| Formula | Space group | Case | Theory | Result |
|---|---|---|---|---|
| tetragonal Al5 Ni1 Ru4 | P4/mmm | Fe_Ni center, 1/4 substitution | r2SCAN | N(E) within ~0.4 eV of EF 0.585 states/eV per atom; spin polarization near EF -0.21 %; max. atomic spin moment ms 2.642 μ_B |
| triclinic Al2 As3 In1 | P1 | V_In (q = 0) center (site 2 of 2), relative to the pure elements, supercell of 24 atoms | r2SCAN | formation energy 3.65 eV |
| orthorhombic ordered MgHfSb0.75As0.25 | Amm2 | - | r2SCAN | bulk modulus 77 GPa |
| (1 1 0) tetragonal Hf5 Zn3 surface | P4/mmm | film 9.0 angstroms in thickness | r2SCAN | work function Φ 4.27 eV |